Calculated properties

Calculations on Pd9Ag2Sn [P4/mmm] with r²SCAN-L yield a mean density of states in a window of roughly ±0.4 eV centred on E_F of 0.837 states/eV per atom.
With mBEEF, we obtain for Mg3Y3Pt2Al(10-10) surface [P-62m] (6.4 Å film) (remark: doubtful: it includes the strain energy of another functional's geometry) a specific surface energy of 1.25 J m⁻².